Formula	Symmetry	Case	Theory	Result
Mo4SiO8	F-43m, No. 216	temperature: 900, bands: hse06, carriers: electrons, doping: 19	phonons at Γ and the response to a field (r²SCAN)	static permittivity, as AMSET was given it 9.2; polar phonon's effective energy 67 meV
TaW2ReS8	Pmmn, No. 59	temperature: 300	Boltzmann equation in r²SCAN+rVV10	mean lattice thermal conductivity in r2SCAN with dispersion forces at 300 K 74.4 W/(m K); lattice thermal conductivity in its worst direction at 300 K by the Boltzmann equation in r2SCAN 3.52 W/(m K); ratio of the best direction's lattice thermal conductivity to the worst's at 300 K by the Boltzmann equation in r2SCAN 31.30; mean width of the phonons, as a share of their frequency, at 300 K by the Boltzmann equation in r2SCAN 0.16 %; share of the lattice thermal conductivity that is tunnelling between modes at 300 K by the Boltzmann equation in r2SCAN 0.19 %